DFT results

Formula & Symmetry & Case & Functional & Remark & C$_Q$(²⁵Mg) [MHz] \\
\hline
MgO & Fm-3m & Co on Mg's site, charge +2, spin 1/2, about D3d symmetry, nucleus: Mg with 6 O at 2.07 to 2.13 Å, 2.99 Å from the atom with the most spin, mean of 12 alike & r²SCAN on HSE06 geometries & the sign means little, as η is near 1 & 1.86 \\